Calculated properties

[LAK on r2SCAN geometries] InGaZnO4 in the amorphous phase, O atom (bonded to 3 In and 1 Zn; 2.93 Å from the defect) at interstitial H (charge -1; as a hydroxyl; nearest metals Zn at 2.6 Å, Ga at 2.7 Å, In at 2.7 Å, Zn at 2.8 Å and Ga at 2.8 Å) (remark: such values missed their lab check; a learned potential made the glass; metals trap two of the electrons, and in HSE06 such forms are almost never as stable as charge +1): nuclear quadrupole coupling constant C_Q of ¹⁷O = 1.53 MHz